{"formula": "H₂O₂* → OOH* + H* on Rh(111) at a MeCp precoverage of 1.9 nm⁻²", "case": "supercell area of 1.57 nm²", "xc": "r2SCAN+rVV10//rev-vdW-DF2", "remark": "the same calculation in rev-vdW-DF2 missed its lab check on clean surfaces' barriers; any barrier to entering the layer is left out; the slab's lower magnetic state isn't used", "energy of the transition state relative to the gas-phase reactant [eV]": -0.34}